DFT results

In the lab, NaIO4 (I41/a) shows a formation enthalpy of -429.3 kJ/mol (298.15 K).
Task: estimate the r²SCAN result for scheelite-type NaIO4.
Answer: enthalpy of formation -0.69 eV/atom